First-principles data

| Crystal | Symmetry | Functional | Lattice constant a [Å] | Lattice constant b [Å] | Lattice constant c [Å] | Density [g/cm³] | Mean distance to the nearest neighbour [Å] | Mean distance from Se to its 2 nearest neighbours [Å] |
|---|---|---|---|---|---|---|---|---|
| Rb₂PdSe₂ | Immm | r²SCAN | 3.807 | 7.664 | 10.15 | 4.883 | 2.904 | 2.506 |